Simulation summary

Compound, Method, Result
knock-on displacement of aluminum in silicon, PBEsol Born-Oppenheimer dynamics, minimum recoil energy for displacement 8.33 eV
"GaAs (Cd knock-on, strain −2.5%)", VASP (LDA), minimum recoil energy for displacement 9.10 eV; critical electron energy for knock-on displacement 348 keV; E_f(FP) 3.38 eV; barrier to recombination 0.470 eV
"GaAs (Al knock-on, strain +0.3%)", VASP (LDA), minimum recoil energy for displacement 7.83 eV; critical electron energy for knock-on displacement 88.6 keV; E_f(FP) 4.10 eV; barrier to recombination 0.430 eV
Cd knocked out of GaP at −2% strain, PBEsol Born-Oppenheimer dynamics, minimum recoil energy for displacement 7.39 eV
Si recoil in Ge under +2% strain, VASP (LDA), minimum recoil energy for displacement 6.35 eV; barrier to recombination 0.362 eV; relaxation volume Ω_rel of the pair -0.176 Å3
"GaAs (In knock-on, strain +1.5%)", VASP (LDA), minimum recoil energy for displacement 10.1 eV; critical electron energy for knock-on displacement 384 keV; E_f(FP) 4.63 eV; relaxation volume Ω_rel of the pair -2.47 Å3
"GaP (Hg knock-on, strain −1%)", VASP (LDA), minimum recoil energy for displacement 11.0 eV; E_f(FP) 5.02 eV; barrier to recombination 0.145 eV; relaxation volume Ω_rel of the pair -5.52 Å3